AlBeNa3O8Si2 (P2_12_12) (600 K) was studied in DFT-r2SCAN, where its cutoff frequency for 50% of the phonon heat transport in 100 nm grains equals 66 1/cm and its cutoff frequency for 90% of the phonon heat transport in 100 nm grains equals 497 1/cm.
AlNbO4 (Pbcn) (at 600 K) was studied in DFT-r2SCAN, where its cutoff frequency for 50% of the phonon heat transport in 100 nm grains equals 140 1/cm and its cutoff frequency for 90% of the phonon heat transport in 100 nm grains equals 417 1/cm.
LaRh2O6 (P-31m) (at 300 K) was studied in DFT-r2SCAN, where its cutoff frequency for 50% of the phonon heat transport in 100 nm grains equals 85 1/cm and its cutoff frequency for 90% of the phonon heat transport in 100 nm grains equals 288 1/cm.
Within DFT-r2SCAN, Ba2TaN3 (C2/c) (at 300 K) is found to have a cutoff frequency for 50% of the phonon heat transport in 100 nm grains of 47 1/cm and a cutoff frequency for 90% of the phonon heat transport in 100 nm grains of 351 1/cm.
LuO6Y3 (C2) (300 K) was studied in DFT-r2SCAN, where its cutoff frequency for 50% of the phonon heat transport in 100 nm grains equals 67 1/cm and its cutoff frequency for 90% of the phonon heat transport in 100 nm grains equals 150 1/cm.
Within r²SCAN+U, PdF2-type CoF2 (300 K) is found to have a cutoff frequency for 50% of the phonon heat transport in 100 nm grains of 102 1/cm and a cutoff frequency for 90% of the phonon heat transport in 100 nm grains of 228 1/cm.
HfCoAs (F-43m) (at 300 K) was studied in DFT-r2SCAN, where its cutoff frequency for 50% of the phonon heat transport in 100 nm grains equals 89 1/cm and its cutoff frequency for 90% of the phonon heat transport in 100 nm grains equals 205 1/cm.
double perovskite LiNd2O6Os (600 K) was studied in DFT-r2SCAN, where its cutoff frequency for 50% of the phonon heat transport in 100 nm grains equals 57 1/cm and its cutoff frequency for 90% of the phonon heat transport in 100 nm grains equals 165 1/cm.
Within DFT-r2SCAN, F6PtZn (R-3) (300 K) is found to have a cutoff frequency for 50% of the phonon heat transport in 100 nm grains of 65 1/cm and a cutoff frequency for 90% of the phonon heat transport in 100 nm grains of 155 1/cm.
Within r²SCAN+rVV10, Ba3SeS2 (P-3m1) (at 600 K) is found to have a cutoff frequency for 50% of the phonon heat transport in 100 nm grains of 56 1/cm and a cutoff frequency for 90% of the phonon heat transport in 100 nm grains of 97 1/cm.
Within DFT-r2SCAN, HfPt4Sb4Zr2 (I-42m) (300 K) is found to have a cutoff frequency for 50% of the phonon heat transport in 100 nm grains of 56 1/cm and a cutoff frequency for 90% of the phonon heat transport in 100 nm grains of 141 1/cm.
Co3MgNiO8 (R-3m) (600 K) was studied in r²SCAN+U, where its cutoff frequency for 50% of the phonon heat transport in 100 nm grains equals 116 1/cm and its cutoff frequency for 90% of the phonon heat transport in 100 nm grains equals 294 1/cm.
Within DFT-r2SCAN, BiO6PdSb (P312) (600 K) is found to have a cutoff frequency for 50% of the phonon heat transport in 100 nm grains of 77 1/cm and a cutoff frequency for 90% of the phonon heat transport in 100 nm grains of 272 1/cm.
CrGeTe3 (R-3) (300 K) was studied in r²SCAN+rVV10, where its cutoff frequency for 50% of the phonon heat transport in 100 nm grains equals 46 1/cm and its cutoff frequency for 90% of the phonon heat transport in 100 nm grains equals 78 1/cm.
Within DFT-r2SCAN, Li2O3Si (Cmc2_1) (300 K) is found to have a cutoff frequency for 50% of the phonon heat transport in 100 nm grains of 128 1/cm and a cutoff frequency for 90% of the phonon heat transport in 100 nm grains of 328 1/cm.
GaLiMoRu (F-43m) (300 K) was studied in DFT-r2SCAN, where its cutoff frequency for 50% of the phonon heat transport in 100 nm grains equals 112 1/cm and its cutoff frequency for 90% of the phonon heat transport in 100 nm grains equals 199 1/cm.